crystal	symmetry	system	functional	remark	result
FeRh2Al3	P4/mmm	(110) surface, 4.1 Å film	HISS	-	computed bandgap energy 0.0 eV
Nb4V2C3	-	(10-10) film, about 9 Å thick ({11-20} on the underlying hexagonal axes), with W for the outermost Nb	DFT-HSE06	-	magnetic moment 0.2 μ_B/atom
wolframite-type InVO4	P2/c	Mn substituting for In, 1 in 4	PBEsol+DMFT	-	maximum long-time d-shell magnetic moment in the paramagnetic phase 3.847 Bohr magnetons; maximum short-time (τ = 0) d-shell moment 3.942 Bohr magnetons
La2Hf2O5Se2(101) slab	I4/mmm, tetragonal	12.0 Å slab	HISS+SOC	-	E_vac − E_CBM 1.7 eV
SrNi10Au2B6	P1	close pair	r²SCAN-L	doubtful: it includes the strain energy of another functional's geometry	defect pairing energy (negative when pairing is favourable) -0.072 eV
TaRhCu2	I-4m2, tetragonal	neutral Rh antisite on the Ta site, calculated in a cell of 36 atoms	DFT-r2SCAN	-	average outward movement of the atoms coordinating the defect site -0.012 Å; maximum atomic displacement in the host lattice 0.067 Å
Sr3Au2Sn(101) slab	P4/mmm, tetragonal	3.6 Å slab	DFT-r2SCAN	-	γ_surf 0.8 J/m²
Ag2ZnAlTe4	I-4, tetragonal	-	DFT-HSE06	-	density of states within about 0.4 eV of the Fermi energy 0.481 states/eV per atom
Ca2MgO3(001) slab	Immm, orthorhombic	4.9 Å slab	SevenNet-l3i5+D3(BJ) (machine-learned potential)	-	γ_surf 1.8 J/m²
AgVF6	P42/mcm, tetragonal	-	DFT-PBEsol	-	computed maximum bandgap in the neighbourhood of the Fermi energy 1.282 eV; computed HOMO-LUMO energy gap ΔE_HL 1.282 eV
tetragonal Pt3Al	P4/mbm, tetragonal	Na at the Al position, 1 out of 8	rev-vdW-DF2	-	density of states within about 0.4 eV of the Fermi energy 0.612 states/eV per atom
SrCo2Ga5(100) slab	Immm, orthorhombic	7.9 Å slab	DFT-PBEsol	-	E_vac − E_F 4.0 eV
HfTiCu	P4/mmm	-	DFT-PBEsol	-	enthalpy of formation -0.1 eV/atom
Ru6GeSi5	Pmmm, orthorhombic	Co at the Ru position (14-fold site), 1 out of 12	DFT-PBEsol	-	density of states within about 0.4 eV of the Fermi energy 0.286 states/eV per atom
Nb4Rh	R-3m, rhombohedral	-	DFT-HSE06	-	density of states within about 0.4 eV of the Fermi energy 0.650 states/eV per atom
LiDySe2	R-3m	(11-20) surface, 4.0 Å film	PBEsol+SOC	-	E_vac − E_CBM 4.9 eV
B-type Sc2O3	-	P at the O position (site 3 of 5), 1 out of 27	r²SCAN+rVV10	-	total magnetization of the cell 1 Bohr magnetons; maximum atom-resolved spin moment 0.413 Bohr magnetons
Ca2MgS3(001) slab	Immm, orthorhombic	11.6 Å slab	G0W0+BSE	-	binding energy of the lowest Q = 0 exciton 0.778 eV; energy of the lowest optically active exciton 3.165 eV
Ni4Zn3Ge(100) slab	I4/mmm, tetragonal	3.8 Å slab	DFT-PBEsol	doubtful	density of states within about 0.2 eV of the Fermi energy 0.632 states/eV per atom
MgLaPd2Zn	I-4m2, tetragonal	neutral Mg monovacancy, calculated in a cell of 25 atoms	rev-vdW-DF2	-	density of states within about 0.4 eV of the Fermi energy 0.486 states/eV per atom
NbW6Mo5	Immm, orthorhombic	-	r²SCAN+SOC	-	density of states within about 0.4 eV of the Fermi energy 0.433 states/eV per atom
Y3AlSe2	-	slab cut parallel to the (001) plane, ca. 13 Å thick, in the ordered crystal's own setting	optPBE-vdW	-	E_vac − E_F 3.1 eV
Ga3Al3NAs5	Pm, monoclinic	neutral Al monovacancy (next to 2 N), calculated in a cell of 24 atoms	r²SCAN+SOC	-	density of states within about 0.4 eV of the Fermi energy 0.235 states/eV per atom
MnCo2Ge	Fm-3m, cubic	As at the Mn position, x_As = 25%	AM05	-	density of states within about 0.4 eV of the Fermi energy 0.562 states/eV per atom; spin polarization around the Fermi energy 4.08 %; total magnetization of the cell 18.01 Bohr magnetons; maximum atom-resolved spin moment 3.108 Bohr magnetons
Ti6Bi2N(0001) slab	P-3m1, trigonal	4.8 Å slab	PBEsol+DMFT	-	maximum long-time d-shell magnetic moment in the paramagnetic phase 0.360 Bohr magnetons; maximum short-time (τ = 0) d-shell moment 1.692 Bohr magnetons; QP mass enhancement 1.373
TiMoB4	P6/mmm, hexagonal	neutral Mo monovacancy, pure-element reservoirs, 24-atom supercell	PET-OMAD-S (machine-learned potential)	-	formation enthalpy 1.4 eV
Hf3Ru2Ir	P4/mmm, tetragonal	-	HSEsol	-	density of states within about 0.4 eV of the Fermi energy 0.383 states/eV per atom
Y3MnAl3SiGe	P-6	-	MS2	-	density of states within about 0.4 eV of the Fermi energy 0.423 states/eV per atom; spin polarization around the Fermi energy -33.48 %; maximum atom-resolved spin moment 2.390 Bohr magnetons; alloy formation enthalpy from the P-62m parent compounds Y3MnAl3Ge2 and Y3MnAl3Si2 0.246 meV/atom
Sc4ZrRh5	P4/mmm, tetragonal	Ta at the Zr position, 1 out of 4	vdW-DF3-opt1	doubtful: it includes the strain energy of another functional's geometry	substitution energy 1.0 eV
RbBrF6	R-3m, rhombohedral	-	DFT-r2SCAN	doubtful	m_e* 2.73 mₑ
Hf3Nb3TiC7	Cm, monoclinic	neutral C monovacancy (site 3 of 7), pure-element reservoirs, 42-atom supercell	DFT-r2SCAN	-	formation enthalpy 0.4 eV
CsF2(001) slab	I4/mmm, tetragonal	7.1 Å slab	DFT-HSE06	-	computed bandgap energy 0.0 eV